Calculated properties

| compound | symmetry | system | method | energy relative to the unstrained structure [meV/atom] | uniaxial stress (tension positive) [GPa] |
|---|---|---|---|---|---|
| rhombohedral ordered Mg0.2Cd0.8S0.4Se0.6 | R3m | -4.5% uniaxial deformation along [0001] | r²SCAN | 10.79 | -2.741 |
| monoclinic CsC2O2 | C2/m | -2.4% uniaxial deformation along [010] | GGA-PBEsol | 0.919 | -0.656 |